DFT results

compound & space group & functional & calculated E$_{g}$ (G0W0, no excitonic correction) [eV] \\
\hline
orthorhombic MgBaS$_{2}$ & Cmcm & G0W0@r2SCAN, before the exciton & 4.07 \\
triclinic Ba$_{3}$Si$_{4}$B$_{4}$O$_{17}$ & P1 & G0W0@r2SCAN, before the exciton & 8.59 \\